Calculated properties

formula, system, theory, remark, result
otherwise H-passivated Ge(110) surface, "reaction SiH2CH3* → SiH* + CH4(g) (elimination from an adsorbed fragment; the group's CH3 leaves with one of its own H atoms) at two bonded surface atoms (Ge-SiH2CH3 and Ge-H), slab model with a 1.36 nm² lateral cell", ωB97M-V//r2SCAN+rVV10 with a CCSD(T) cluster correction, not checked against measurements, "reaction energy to the separated products 2.04 eV; reaction energy ΔE before by-product desorption, products adsorbed 1.89 eV; desorption energy E_des (gaseous product) 0.16 eV"
α-cristobalite SiO2(101) at a hydroxyl coverage of 4.9 nm⁻² (one OH per silanol Si), "reaction O-SiH2(NEt2)* + OH → O-SiH(NEt2)* + H2O (hydrogen abstraction by a radical; following O-H* + SiH2(NEt2)2 → O-SiH2(NEt2)* + HNEt2; the grafted Si is bonded to one O of the surface), simulation box cross-sectional area: 1.63 nm2", r2SCAN+rVV10, not checked against measurements, "ΔE from infinitely separated reactants to infinitely separated products -1.21 eV; energy of reaction with all products still adsorbed, relative to the isolated reactants -1.85 eV; desorption energy of the gaseous byproduct 0.64 eV"
bond cleavage in SiCl2OH* yielding SiCl2* and OH* on a hexagonal MoSi2(10-11) surface terminated by Si atoms, -, optB88-vdW//rev-vdW-DF2, not checked against measurements, "surface reaction energy ΔE, each adsorbate in its own cell -0.17 eV"
conversion of Al(CH3CH(CH2)CH3)2 and TiF4 into Al(CH3CH(CH2)CH3)2F and TiF3 (all adsorbed) on the aluminum-terminated (110) face of Al3Ti, -, r2SCAN+rVV10//rev-vdW-DF2, this method puts whole depositions too far uphill; may include the slab's own magnetism, "surface reaction energy ΔE, each adsorbate in its own cell 0.36 eV"
CCHCHCHCO* → CCHCCHCO* + H* on Co(0001), -, RPBE//rev-vdW-DF2, not checked against measurements, "surface reaction energy ΔE, each adsorbate in its own cell 0.17 eV"
H2O(ads) → OH(ads) + H(ads) on Mo(110) at a F precoverage of 10.7 nm⁻², slab area 1.12 × 10⁻¹⁴ cm² per cell, r2SCAN+rVV10//rev-vdW-DF2, not checked against measurements; the layer has a lower arrangement that the search missed, "surface reaction energy ΔE, each adsorbate in its own cell -1.04 eV"
reaction SiH2I* → SiHI* + H* on Ru/Si-terminated CsCl-type RuSi(110), -, RPBE//rev-vdW-DF2, not checked against measurements, "surface reaction energy ΔE, each adsorbate in its own cell 0.17 eV"
bare Ru(0001), "reaction C5H7O2* + H2O → Hacac + OH* at a full inhibitor layer of acetylacetone (enol) (bound by Hacac → C5H7O2* + ½ H2; 2.5 per nm²), 1.57 nm² cell", r2SCAN+rVV10, this method missed its lab check on layers' densities and losses, ΔE_rxn (separated reactants → adsorbed products) -0.28 eV; overall energy change of reaction from isolated reactants to isolated products 1.20 eV; desorption energy E_des of the gas-phase product 1.48 eV
SiF_ads → F_ads + Si_ads step on the Si-terminated NiSi2(111) surface, -, rev-vdW-DF2, not checked against measurements, "surface reaction energy ΔE, each adsorbate in its own cell -0.62 eV"
"hydroxylated monoclinic ZrO2(-111), with 4.5 bridging OH per nm²", "reaction O-H* + O-Zr(NMe2)3* → (O)2Zr(NMe2)2* + HNMe2 (later ligand exchange; following O-H* + Zr(NMe2)4 → O-Zr(NMe2)3* + HNMe2; the grafted Zr is bonded to two O of the surface), 1.33 nm² cell", ωB97M-V//r2SCAN+rVV10, not checked against measurements, "reaction energy to separated products at the most favorable site found 0.99 eV; reaction energy ΔE before by-product desorption, products adsorbed 0.73 eV"
"Cl- and NH-capped β-Si3N4(0001) (6.0 and 6.0 sites/nm², respectively)", "reaction Mo(CO)6 → Mo(CO)5* + CO, 1.50 nm² of surface per supercell", optB88-vdW//r2SCAN+rVV10, not checked against measurements, ΔE_rxn (separated reactants → adsorbed products) 0.68 eV; overall energy change of reaction from isolated reactants to isolated products 0.86 eV; desorption energy E_des of the gas-phase product 0.18 eV
reaction Ru(acac)(CO)* → Ru(CO)* + acac* on Al-terminated RuAl(100), acac: acetylacetonate, RPBE//rev-vdW-DF2, this method puts whole depositions too far uphill, "surface reaction energy ΔE, each adsorbate in its own cell 0.05 eV"
"surface reaction CH2CH_ads → CH2C_ads + H_ads on RhAl(110), Al/Rh termination", -, optB88-vdW//rev-vdW-DF2, not checked against measurements, "surface reaction energy ΔE, each adsorbate in its own cell 0.12 eV"
CH3C(C)OH* → CH2C(C)OH* + H* on Ir(211), -, optB88-vdW//rev-vdW-DF2, not checked against measurements, "surface reaction energy ΔE, each adsorbate in its own cell -0.21 eV"
a-Ta2O5 (4.7 OH/nm²), "reaction [C6H5N]H* + Ru(EtCp)2 → [C6H5N]Ru(EtCp)* + EtCpH (Ru(EtCp)2 = bis(ethylcyclopentadienyl)ruthenium) at a full inhibitor layer of aniline (bound by aniline + OH* → C6H6N* + H2O; 3.9 per nm²), 1.27 nm² of surface per supercell", r2SCAN+rVV10, not checked against measurements; a spectator ligand has slipped on or left its metal; one patch of a glass that a learned potential made; the slab has a lower form, ΔE_rxn (separated reactants → adsorbed products) 2.48 eV
"surface reaction CNH2_ads → CNH_ads + H_ads on CoAl(110), Al/Co termination", -, r2SCAN+rVV10//rev-vdW-DF2, not checked against measurements; the slab's lower magnetic state isn't used, "surface reaction energy ΔE, each adsorbate in its own cell -0.11 eV"
the reaction N(CH3)2* + N2H4* → HN(CH3)2* + NH2NH* on Hf/N-terminated HfN(100), -, rev-vdW-DF2, not checked against measurements; the program warned about an electronic state, "surface reaction energy ΔE, each adsorbate in its own cell -0.27 eV"
a-HfO2 (6.7 OH/nm²), "reaction Hf(NMe2)4 → HfC8H24N4(H)* (in which the surface's O-H bond parts, with what it took from the surface in brackets; Hf(NMe2)4 = tetrakis(dimethylamido)hafnium) at a full inhibitor layer of ethanol (bound by EtOH + OH* → C2H5O* + H2O; 5.9 per nm²), less one molecule per cell,, 1.19 nm² of surface per supercell", HSE06-D3(BJ)//r2SCAN+rVV10, "not checked against measurements; a product has no bond to the surface, and might desorb; one patch of a glass that a learned potential made", ΔE_rxn (separated reactants → adsorbed products) -0.23 eV
MoO(NH2)Cl2* → MoOCl2* + NH2* on the Mo/N-terminated β-Mo2N(001) surface, -, r2SCAN+rVV10//rev-vdW-DF2, this method puts whole depositions too far uphill, "surface reaction energy ΔE, each adsorbate in its own cell 0.86 eV"
surface reaction Al(N(CH3)2)2(ads) + TiBr4(ads) → Al(N(CH3)2)2Br(ads) + TiBr3(ads) on Al-terminated γ-TiAl(110), -, optB88-vdW//rev-vdW-DF2, this method puts whole depositions too far uphill, "surface reaction energy ΔE, each adsorbate in its own cell -0.01 eV"
Re(0001) with 8.6 F/nm² on the terrace, "etch step *ReF5 + *F → ReF6(g) (the Re is an adatom, and takes F from the terrace), periodic surface cell, 1.05 nm² in area", rev-vdW-DF2//r2SCAN+rVV10, not checked against measurements, E_rxn to the adsorbed product state 1.25 eV; reaction energy to the adsorbed product in its lowest form found 1.27 eV
the reaction COH* → CO* + H* on Ni/Si-terminated NiSi(111), -, optB88-vdW//rev-vdW-DF2, not checked against measurements, "surface reaction energy ΔE, each adsorbate in its own cell -0.99 eV"
HCl* dissociation into Cl* + H* over Si-terminated IrSi(011) (axis order b < a < c), -, RPBE//rev-vdW-DF2, not checked against measurements, "surface reaction energy ΔE, each adsorbate in its own cell -1.32 eV"
a-Al2O3 (7.2 OH/nm²), "reaction O-H* + Ru(C6H6)(chd) → O-Ru(chd)(C6H6·H)* (Ru(C6H6)(chd) = (benzene)(1,3-cyclohexadiene)ruthenium), 1.11 nm² of surface per supercell", r2SCAN+rVV10, not checked against measurements; one patch of a glass that a learned potential made; the slab has a lower form, "reaction energy from the separated reactants to the adsorbed products, with the surface annealed -0.21 eV"
the reaction CH3* → CH2* + H* on Al/Ni-terminated NiAl(110) precovered with 5.3 CH3 per nm², 0.94 nm² cell, optB88-vdW//rev-vdW-DF2, not checked against measurements, "surface reaction energy ΔE, each adsorbate in its own cell 0.24 eV"
Al(CH3CH(CH2)CH3)3* + IrF6* → Al(CH3CH(CH2)CH3)3F* + IrF5* on the Al/Ir-terminated IrAl(110) surface, -, optB88-vdW//rev-vdW-DF2, this method puts whole depositions too far uphill; the surface itself rearranges; a bond is so stretched that an adsorbate may be little more than its pieces, "surface reaction energy ΔE, each adsorbate in its own cell -2.78 eV"
the reaction W(OH)F4* → WF4* + OH* on Si-terminated tetragonal WSi2(112), -, RPBE//rev-vdW-DF2, this method puts whole depositions too far uphill, "surface reaction energy ΔE, each adsorbate in its own cell -0.52 eV"
TiN(100) (clean surface), "reaction RuCp2 → Ru(C5H5)* + C5H5* (RuCp2 = bis(cyclopentadienyl)ruthenium), 1.16 nm² of surface per supercell", r2SCAN+rVV10, not checked against measurements, ΔE_rxn (separated reactants → adsorbed products) -1.73 eV
clean tungsten (110) surface, "reaction MoCl5 → MoCl4* + Cl* at a full inhibitor layer of butylamine (bound by BuNH2 → C4H10N* + ½ H2; 6.1 per nm²), less one molecule per cell,, 1.48 nm² of surface per supercell", optB88-vdW//r2SCAN+rVV10, "not checked against measurements; other bonds change too; the inhibitors move aside, over an unknown barrier", ΔE_rxn (separated reactants → adsorbed products) -2.92 eV
CH3C(CH2)N_ads → CH3C(CH)N_ads + H_ads on silicon-terminated Mo3Si(110), -, rev-vdW-DF2, not checked against measurements, "surface reaction energy ΔE, each adsorbate in its own cell 0.11 eV"
otherwise clean silicon (001)-(2×1) surface whose top atomic layer is germanium, "reaction GeH2* → GeH* + H* (decomposition of an adsorbed fragment; the group's H moves to a surface Ge atom that is bonded to its site) bridging neighbouring atoms of two dimers in one row (Ge and Ge), slab model with a 2.36 nm² lateral cell", rev-vdW-DF2//r2SCAN+rVV10, not checked against measurements; the reference surface relaxed to a lower form, reaction energy (negative = exothermic) -0.02 eV; reaction energy for forming the product at the most favourable site found -0.58 eV
amorphous TiO2 with 4.1 OH per nm², "reaction O-[C3H9Si]* + Ti(NMe2)4 → O-Ti(NMe2)3* + [C3H9Si]NMe2 (Ti(NMe2)4 = tetrakis(dimethylamido)titanium) at a full inhibitor layer of (dimethylamino)trimethylsilane (bound by SiMe3(NMe2) + H* → SiC3H9* + C2H7N; 3.4 per nm²), 1.46 nm² cell", r2SCAN+rVV10, not checked against measurements; one patch of a glass that a learned potential made; the separated products may be too high, overall energy change of reaction from isolated reactants to isolated products -0.46 eV